When the S_O defect in monoclinic ZrO2 (charge +3, spin 1/2, on the O site with 3 Zr at a mean 2.09 Å, about C1 symmetry, nucleus: Zr with 6 O at 2.03 to 2.30 Å and 1 S at 2.98 Å, 2.98 Å from the atom with the most spin) is calculated with HSE06 hybrid DFT (remark: this charge is never the stable one), the e²qQ/h (⁹¹Zr) is -62.8 MHz, the EFG asymmetry (Vxx − Vyy)/Vzz is 0.63, the spin-up minus spin-down electron count in the atom's Voronoi cell is 0.025 electrons, the local s-channel spin population (PAW-sphere projection) is 0.001 electrons, the local p-channel spin population (PAW-sphere projection) is 0.002 electrons and the d-projected spin magnetization within the atom's PAW sphere is 0.006 electrons.

We ran HSE06 hybrid DFT on F on O's site next to Ga on Hf's site in HfZrO4 in Pc (polar orthorhombic phase, Hf and Zr in alternate (001) planes, charge +1, spin 1/2, on the O site with 2 Hf and 1 Zr at a mean 2.11 Å, about C1 symmetry, nucleus: Zr with 7 O at 2.02 to 2.37 Å, 2.37 Å from the atom with the most spin) (remark: a lower, rearranged state exists) and found that its e²qQ/h (⁹¹Zr) is -45.7 MHz, its EFG asymmetry (Vxx − Vyy)/Vzz is 0.17, its spin-up minus spin-down electron count in the atom's Voronoi cell is -0.009 electrons, its local s-channel spin population (PAW-sphere projection) is -0.002 electrons, its local p-channel spin population (PAW-sphere projection) is -0.001 electrons and its d-projected spin magnetization within the atom's PAW sphere is -0.006 electrons.